At the EV93 level, CuNbO3 [#148] shows an electron effective mass of 2.63 m_0.

According to GGA-PBEsol, MgB4 (magnesium tetraboride) [#62] (+2.4% (001) biaxial strain) (remark: doubtful: the gap is so narrow that the bands may be inverted) has an electron effective mass of 0.45 m_0.

At the MS2 level, Pb2ScBiO6 [#225] shows an electron effective mass of 0.35 m_0.

At the GGA-PBEsol level, PbHfS3 [R3c] (remark: doubtful) shows an electron effective mass of 0.38 m_0.

At the MS-B86bl level, K2CaI4 [#139] shows an electron effective mass of 0.51 m_0.

At the rev-vdW-DF2 level, W3Se3S2Te [Cm] shows an electron effective mass of 0.59 m_0.

According to TASK, HfSn2SSe5 [#156] (uniaxially strained by -1.5% along [1-100]) has an electron effective mass of 0.43 m_0.

At the rev-vdW-DF2 level, ordered Hf0.5Zr0.5O3 [#6] (remark: doubtful) shows an electron effective mass of 1.04 m_0.

According to r2SCAN meta-GGA, ordered MgS0.2Se0.2Te0.6 [#160] (uniaxially strained by -1.2% along [1-100]) has an electron effective mass of 0.24 m_0.

At the GGA-PBEsol level, Cs2HI [#127] (-0.5% (001) biaxial strain) shows an electron effective mass of 0.60 m_0.

According to HSE06+D3(BJ), C10H8BrP3O2 [#11] has an electron effective mass of 2.14 m_0.

According to LMBJ, CdMgSeTe [Pmn21] has an electron effective mass of 0.21 m_0.

At the vdW-DF level, CuAgSc2S3Te [#8] (in the CuAgAl2S3Te lattice) shows an electron effective mass of 0.69 m_0.

At the r2SCAN meta-GGA level, ordered Si0.2Ge0.8 [#166] (under an applied pressure of 4.5 GPa) shows an electron effective mass of 0.28 m_0.

At the GGA-PBEsol level, Fr4AuBr3 [#65] shows an electron effective mass of 0.53 m_0.

According to r2SCAN+D3(BJ), C10H10F6IN2P [#12] (remark: doubtful) has an electron effective mass of 2.44 m_0.

At the vdW-DF-C09 level, hexagonal mercuric oxide (-0.75% (10-10) biaxial strain) shows an electron effective mass of 1.73 m_0.

According to DFT-LDA, K2Sn2O5 [C2/m] has an electron effective mass of 0.32 m_0.

At the r2SCAN+D3(BJ) level, SbSe2 [#12] (-2% (001) biaxial strain) shows an electron effective mass of 0.28 m_0.

At the TPSS level, ordered In0.4Al0.6P [#160] (+2% (0001) biaxial strain) shows an electron effective mass of 0.37 m_0.

At the HSE06 hybrid DFT level, SrBiPO6 [P312] shows an electron effective mass of 0.50 m_0.

According to HSE06 hybrid DFT, LiLu2NbO6 [#14] (-1.6% (010) biaxial strain) has an electron effective mass of 1.17 m_0.

At the WC level, ordered Ba0.5Sr0.5PbS2 [#10] shows an electron effective mass of 0.27 m_0.

According to GGA-PBEsol, zinc blende beryllium selenide [#216] has an electron effective mass of 0.34 m_0.

At the HSE06 hybrid DFT level, Mg2Zn3S2O3 [#1] shows an electron effective mass of 0.25 m_0.

According to rVV10, C8H12N4 [#2] (uniaxially strained by +1.2% along [001]) (remark: doubtful) has an electron effective mass of 3.68 m_0.

According to TM, InTlF6 [R-3] has an electron effective mass of 0.50 m_0.

According to MS2, Sr2Sc2O5 [#123] (in the Sr2Lu2O5 lattice) has an electron effective mass of 0.79 m_0.

According to GGA-PBEsol, ordered GaSe0.5S0.5 [#10] (uniaxially strained by +1% along [010]) has an electron effective mass of 0.35 m_0.

According to SG4, MgZn6S6Se [#160] (under an applied pressure of 1 GPa) has an electron effective mass of 0.16 m_0.

At the MS-PBEl level, ScVCr2O6 [R3] (remark: not the ground state; doubtful) shows an electron effective mass of 9.03 m_0.

According to r2SCAN+SOC, CsLi2Cl3 [P-4m2] (on the lattice of CsLi2Br3) has an electron effective mass of 0.45 m_0.